Computed values

* ordered In0.5Al0.5TeI0.5Br0.5 (P3m1): DFT-HSE06 theoretical energy band gap 2.1 eV